At the GGA-PBE level, a (010) slab of NbO5V (space group No. 8) (9.2 Å thick film) (remark: doubtful: it includes the strain energy of another functional's geometry) shows a surface energy of 0.57 J/m2.